Computed values

| formula | symmetry | system | method | lowest zone-centre optic mode frequency (negative when imaginary) [cm^-1] |
|---|---|---|---|---|
| RuIr | P4/mmm | +0.75% shear strain between [001] and [110] | MACE-MPA-0 (machine-learned potential) | 131.3 |
| cubic CsSnBr3 | Pm-3m | +2% uniaxial strain along [110], other dimensions held | PET-OMat-S (machine-learned potential) | -41.93 |
| ordered AlP$_{0.8}$As$_{0.2}$ | Imm2 | - | DFT (PBEsol) | 86.68 |
| Al$_{3}$AsSb$_{2}$ | P3m1 | (10-10)-plane biaxial strain: -3%, cell clamped out of plane | DFT (PBEsol) | 36.71 |
| ordered Hf$_{0.2}$Zr$_{0.8}$N | I4/m | - | revPBE | 124.7 |
| titanium aluminide (TiAl) | P4/nmm | uniaxial [100] strain of -1.5% | DFT (PBEsol) | 94.91 |
| B1 lead telluride | - | uniaxial [001] strain of -2.4% | CHGNet 0.3.0 (machine-learned potential) | 28.92 |
| Cd$_{2}$AsI | P3m1 | sheared by +1.5% between the [0001] and [1-100] axes | PBE+D3(BJ) | 26.85 |
| Ga$_{7}$As$_{3}$Sb$_{4}$ | Cm | - | PET-OMAD-S (machine-learned potential) | 46.20 |
| ZnCuOS | Pmmm | - | MACE-MPA-0 (machine-learned potential) | -236.9 |
| B2 MgAg | - | uniaxial ε_[110] = +3%, ε$_{⊥}$ = 0 | PBE+SOC | 181.8 |
| FeOCl-type titanium nitride bromide | - | uniaxial [001] strain of -4.5% | MACE-MPA-0+D3(BJ) (machine-learned potential) | 82.71 |
| Cd$_{4}$Zn$_{2}$S$_{5}$Te | P3m1 | at p = 1 GPa | Stillinger-Weber (force field) | 41.61 |
| WSn$_{2}$ | P6$_{2}$22 | - | DFT (PBE) | 73.61 |
| InGaN2 | R3m | - | DFT (PBE) | 102.8 |
| w-boron nitride | P6$_{3}$mc | - | SevenNet-l3i5 (machine-learned potential) | 429.4 |